Crystal; Case; Theory; Remark; Result
amorphous BN (sp²-bonded) containing one interstitial Sr atom; charge state q = +2, arithmetic mean over cells; r2SCAN; the glass is a bond-switching model; "Bader atomic charge of Sr at the TS of the hop 1.58 e; total spin moment at the transition state (TS) of the hop 0.0 μB; distance from Sr to its nearest atom at the transition state of migration 2.48 Å; glass strain energy at the top of the migration barrier -0.01 eV"
single Sr atom on free-standing monolayer 1H-MoSe2 with a V_MoSe3 vacancy complex (one Mo and three neighbouring Se, cut from the upper face); adsorbed from above; r²SCAN+rVV10; -; "q_Bader(Sr) 1.52 e; Hirshfeld moment on Sr 0.00 μB; net spin moment 0.0 μB; minimum Sr–Se distance 3.13 Å; minimum Sr–Mo distance 3.28 Å"